Task: estimate the DFT (PBEsol) result for Zr$_{4}$Co$_{5}$RhNi$_{6}$ (Fmmm).
Answer: mean distance from Co to its 12 nearest neighbours 2.623 Å

Task: estimate the DFT (PBEsol) result for V$_{4}$Co$_{5}$Pd (Cm).
Answer: mean distance from Co to its 12 nearest neighbours 2.522 Å and mean distance from Pd to its 12 nearest neighbours 2.577 Å